Simulation summary

Formula  Symmetry  System  Functional  Remark  Result  measured
ScTaSbP  P-6m2, #187  -  PET-OMat-S (machine-learned potential)  -  Hill-averaged shear modulus GH 42.90 GPa; aggregate Young's modulus Y (VRH) 113.7 GPa; elastic tensor component C11 140.4 GPa; elastic tensor component C12 87.53 GPa; elastic tensor component C13 92.44 GPa; elastic tensor component C33 151.7 GPa  -
CoNiAl2  R3m, #160  -  EAM (force field)  doubtful: it relaxed to a cell whose proportions differ from the given one's by over 8%  Hill-averaged shear modulus GH 36.83 GPa; aggregate Young's modulus Y (VRH) 95.40 GPa; elastic tensor component C11 126.2 GPa; elastic tensor component C12 50.90 GPa; elastic tensor component C13 48.01 GPa; elastic tensor component C33 154.4 GPa  -
BiRuFe2O6  R3, #146  -  PET-OMat-S (machine-learned potential)  not the ground state  Hill-averaged shear modulus GH 48.02 GPa; aggregate Young's modulus Y (VRH) 129.6 GPa; elastic tensor component C11 239.1 GPa; elastic tensor component C12 134.3 GPa; elastic tensor component C13 103.1 GPa; elastic tensor component C33 164.9 GPa  -
Pt4Co2Ge3  Amm2, #38  -  PET-OMat-S (machine-learned potential)  -  Hill-averaged shear modulus GH 43.73 GPa; aggregate Young's modulus Y (VRH) 121.2 GPa  -
TiMoN2  Pmm2, #25  -  SevenNet-0 (machine-learned potential)  -  Hill-averaged shear modulus GH 119.8 GPa; aggregate Young's modulus Y (VRH) 325.1 GPa; polycrystalline Poisson's ratio ν (Hill average) 0.356; polycrystalline longitudinal elastic wave velocity vl 8.677 km/s; polycrystalline transverse sound velocity 4.099 km/s; elastic Debye temperature θD 637.4 K  -
FeSi-type ruthenium monosilicide  P213, #198  -  DFT-PBEsol  -  Hill-averaged shear modulus GH 110.4 GPa; aggregate Young's modulus Y (VRH) 285.8 GPa; elastic tensor component C11 330.4 GPa; elastic tensor component C12 181.6 GPa; elastic tensor component C44 143.9 GPa  -
RuCuAl6  P-6m2, #187  -  PET-OMat-S (machine-learned potential)  -  Hill-averaged shear modulus GH 27.06 GPa; aggregate Young's modulus Y (VRH) 75.14 GPa; elastic tensor component C11 158.2 GPa; elastic tensor component C12 136.3 GPa; elastic tensor component C13 52.47 GPa; elastic tensor component C33 214.8 GPa  -
GeZrO3  Pm-3m, #221  constrained to the SnZrO3 lattice  DFT-PBEsol  -  Hill-averaged shear modulus GH 66.17 GPa; aggregate Young's modulus Y (VRH) 173.1 GPa; elastic tensor component C11 299.8 GPa; elastic tensor component C12 75.48 GPa; elastic tensor component C44 45.80 GPa  -
LaFeZn2  P4/mmm, #123  -  PET-OMat-S (machine-learned potential)  not the ground state  Hill-averaged shear modulus GH 17.97 GPa; aggregate Young's modulus Y (VRH) 49.32 GPa; elastic tensor component C11 64.80 GPa; elastic tensor component C12 62.47 GPa; elastic tensor component C13 55.41 GPa; elastic tensor component C33 116.0 GPa  -
ordered MgS0.8Te0.2  I-4m2, #119  -  PET-OMat-S (machine-learned potential)  -  Hill-averaged shear modulus GH 17.40 GPa; aggregate Young's modulus Y (VRH) 46.64 GPa; elastic tensor component C11 79.09 GPa; elastic tensor component C12 27.72 GPa; elastic tensor component C13 41.35 GPa; elastic tensor component C33 60.06 GPa  -
ScSn3N4  Pm-3m  -  MACE-MPA-0 (machine-learned potential)  -  Hill-averaged shear modulus GH 44.85 GPa; aggregate Young's modulus Y (VRH) 118.7 GPa; elastic tensor component C11 192.1 GPa; elastic tensor component C12 71.84 GPa; elastic tensor component C44 36.81 GPa  -
Mg2Cd4BeSe7  R3m, #160  -  PET-MAD-S 1.6 (machine-learned potential)  -  Hill-averaged shear modulus GH 17.36 GPa; aggregate Young's modulus Y (VRH) 46.72 GPa; elastic tensor component C11 72.65 GPa; elastic tensor component C12 38.98 GPa; elastic tensor component C13 33.92 GPa; elastic tensor component C33 96.11 GPa  -
CoAl3  P4/mmm, #123  -  EAM (force field)  -  Hill-averaged shear modulus GH 37.82 GPa; aggregate Young's modulus Y (VRH) 99.09 GPa; elastic tensor component C11 152.0 GPa; elastic tensor component C12 53.91 GPa; elastic tensor component C13 69.53 GPa; elastic tensor component C33 101.8 GPa  -
ordered AlAs0.5Sb0.5  P-4m2, #115  -  SevenNet-0+D3(BJ) (machine-learned potential)  -  Hill-averaged shear modulus GH 22.07 GPa; aggregate Young's modulus Y (VRH) 59.23 GPa; elastic tensor component C11 94.34 GPa; elastic tensor component C12 37.33 GPa; elastic tensor component C13 52.80 GPa; elastic tensor component C33 88.67 GPa  -
ZnAl2S2Se2  Cmm2, #35  -  DFT (LDA)  -  Hill-averaged shear modulus GH 31.06 GPa; aggregate Young's modulus Y (VRH) 78.73 GPa; polycrystalline Poisson's ratio ν (Hill average) 0.268; polycrystalline longitudinal elastic wave velocity vl 5.056 km/s; polycrystalline transverse sound velocity 2.848 km/s  -
ordered In0.375Al0.625Sb  P3m1, #156  -  PET-MAD-S 1.6 (machine-learned potential)  -  Hill-averaged shear modulus GH 24.54 GPa; aggregate Young's modulus Y (VRH) 62.96 GPa; elastic tensor component C11 84.86 GPa; elastic tensor component C12 34.11 GPa; elastic tensor component C13 24.91 GPa; elastic tensor component C33 97.60 GPa  -
KFeTe2  C2/c  -  PET-OMat-S (machine-learned potential)  -  Hill-averaged shear modulus GH 5.20 GPa; aggregate Young's modulus Y (VRH) 13.84 GPa; polycrystalline Poisson's ratio ν (Hill average) 0.331; polycrystalline longitudinal elastic wave velocity vl 2.164 km/s; polycrystalline transverse sound velocity 1.089 km/s; elastic Debye temperature θD 113.2 K  -
omeiite (OsAs2)  Pnnm, #58  -  DFT-r2SCAN  -  Hill-averaged shear modulus GH 135.5 GPa; aggregate Young's modulus Y (VRH) 325.6 GPa; polycrystalline Poisson's ratio ν (Hill average) 0.201; polycrystalline longitudinal elastic wave velocity vl 5.720 km/s; polycrystalline transverse sound velocity 3.498 km/s  -
aluminum nitride  Fm-3m, #225  -  DFT-PBEsol  -  Hill-averaged shear modulus GH 226.0 GPa; aggregate Young's modulus Y (VRH) 527.6 GPa; elastic tensor component C11 455.7 GPa; elastic tensor component C12 168.8 GPa; elastic tensor component C44 306.5 GPa  AlN (P63mc): shear modulus 130.8 GPa, Young's modulus 320 GPa (ceramic, hot isostatically pressed)
HgZnSTe  P3m1, #156  -  Stillinger-Weber (force field)  -  Hill-averaged shear modulus GH 23.54 GPa; aggregate Young's modulus Y (VRH) 62.91 GPa; elastic tensor component C11 98.70 GPa; elastic tensor component C12 51.02 GPa; elastic tensor component C13 44.60 GPa; elastic tensor component C33 98.66 GPa  -
Fe4Co3Ni  Cmmm, #65  -  MEAM (force field)  -  Hill-averaged shear modulus GH 69.18 GPa; aggregate Young's modulus Y (VRH) 186.8 GPa; polycrystalline Poisson's ratio ν (Hill average) 0.351; polycrystalline longitudinal elastic wave velocity vl 6.056 km/s; polycrystalline transverse sound velocity 2.905 km/s; elastic Debye temperature θD 429.4 K  -
Ti3Nb2C2N3  R3m, #160  -  MACE-MPA-0 (machine-learned potential)  -  Hill-averaged shear modulus GH 158.1 GPa; aggregate Young's modulus Y (VRH) 402.3 GPa; elastic tensor component C11 511.3 GPa; elastic tensor component C12 184.0 GPa; elastic tensor component C13 208.5 GPa; elastic tensor component C33 430.1 GPa  -
TiCrN2  P4/mmm, #123  -  MACE-MPA-0 (machine-learned potential)  -  Hill-averaged shear modulus GH 87.05 GPa; aggregate Young's modulus Y (VRH) 229.4 GPa; elastic tensor component C11 298.7 GPa; elastic tensor component C12 174.0 GPa; elastic tensor component C13 123.8 GPa; elastic tensor component C33 460.2 GPa  -
zinc-blende Si0.5Ge0.5  -  -  DFT-r2SCAN  -  Hill-averaged shear modulus GH 63.48 GPa; aggregate Young's modulus Y (VRH) 148.2 GPa; elastic tensor component C44 76.38 GPa  -
BaTiO3  Pm-3m  on the lattice of BaSnO3  DFT (LDA)  -  Hill-averaged shear modulus GH 87.71 GPa; aggregate Young's modulus Y (VRH) 209.1 GPa; elastic tensor component C11 200.9 GPa; elastic tensor component C12 69.16 GPa; elastic tensor component C44 106.2 GPa  unstrained BaTiO3 (cubic, Pm-3m): Young's modulus 120 GPa (ceramic, above Tc), C11 214 GPa, C12 140 GPa, C44 108 GPa (single crystal, paraelectric phase); unstrained BaTiO3 (tetragonal, P4mm): shear modulus 67 GPa (polycrystal, 293 K)
niobium arsenide  I41md, #109  -  RPBE  -  Hill-averaged shear modulus GH 84.17 GPa; aggregate Young's modulus Y (VRH) 213.6 GPa; elastic tensor component C11 254.8 GPa; elastic tensor component C12 132.1 GPa; elastic tensor component C13 104.6 GPa; elastic tensor component C33 206.8 GPa  -
ordered InSb0.8As0.2  Imm2, #44  -  PET-MAD-S 1.6 (machine-learned potential)  -  Hill-averaged shear modulus GH 21.19 GPa; aggregate Young's modulus Y (VRH) 54.99 GPa  -
Ta3VS10  Pm, #6  -  PET-MAD-S 1.6 (machine-learned potential)  doubtful: it relaxed to a cell whose proportions differ from the given one's by over 8%  Hill-averaged shear modulus GH 8.88 GPa; aggregate Young's modulus Y (VRH) 22.86 GPa; polycrystalline Poisson's ratio ν (Hill average) 0.288; polycrystalline longitudinal elastic wave velocity vl 2.785 km/s; polycrystalline transverse sound velocity 1.520 km/s; elastic Debye temperature θD 165.8 K  -
Ba2SrHf3O9  P4/mmm, #123  -  DFT-PBE  -  Hill-averaged shear modulus GH 97.36 GPa; aggregate Young's modulus Y (VRH) 241.8 GPa; polycrystalline Poisson's ratio ν (Hill average) 0.242; polycrystalline longitudinal elastic wave velocity vl 6.035 km/s; polycrystalline transverse sound velocity 3.521 km/s  -
Na2CuSi2O6  P21/c  -  SevenNet-0 (machine-learned potential)  -  Hill-averaged shear modulus GH 20.31 GPa; aggregate Young's modulus Y (VRH) 52.04 GPa; polycrystalline Poisson's ratio ν (Hill average) 0.281; polycrystalline longitudinal elastic wave velocity vl 4.769 km/s; polycrystalline transverse sound velocity 2.631 km/s; elastic Debye temperature θD 366.9 K  -
Ti5Nb2NiSi8  Pm, #6  -  PET-OMat-S (machine-learned potential)  -  Hill-averaged shear modulus GH 51.90 GPa; aggregate Young's modulus Y (VRH) 138.1 GPa; polycrystalline Poisson's ratio ν (Hill average) 0.330; polycrystalline longitudinal elastic wave velocity vl 6.445 km/s; polycrystalline transverse sound velocity 3.247 km/s; elastic Debye temperature θD 440.1 K  -
delafossite ScAgO2  R-3m  -  DFT-PBEsol  -  Hill-averaged shear modulus GH 39.51 GPa; aggregate Young's modulus Y (VRH) 108.1 GPa; elastic tensor component C11 210.4 GPa; elastic tensor component C12 69.06 GPa; elastic tensor component C13 90.85 GPa  -